First-principles data

Q: What does HSE give for sphalerite (zinc sulfide) (remark: or more)?
A: The minimum vertical separation between the two lowest conduction bands near the CBM (HSE06) is 3 eV.

Q: What does HSE give for beta-gallium oxyhydroxide (space group #31) (remark: or more)?
A: The minimum vertical separation between the two lowest conduction bands near the CBM (HSE06) is 3 eV.